{"formula": "amorphous InGaZnO4 of low density (5.53 g/cm³)", "case": "H atom (neighbours Ga at 1.55 Å (which has 3 O); nearest O at 2.73 and 2.74 Å) at an O vacancy holding one H (charge 0; as H on metal; the missing O was bonded to 2 In and 1 Ga; nearest metals Ga at 1.7 Å, In at 2.6 Å, Ga at 2.9 Å, Zn at 3.2 Å and Ga at 3.5 Å)", "xc": "LAK on r²SCAN geometries", "remark": "not checked against measurements; a learned potential made the glass; it may ionize in a larger cell; this form is never the stable one in HSE06", "isotropic hyperfine constant A_iso of ¹H [MHz]": 13.6, "¹H HFCC (smallest-magnitude principal component) [MHz]": 12.5, "¹H hyperfine interaction along the principal axis of second-strongest coupling [MHz]": 13.3, "¹H HFCC (largest-magnitude principal component) [MHz]": 14.9}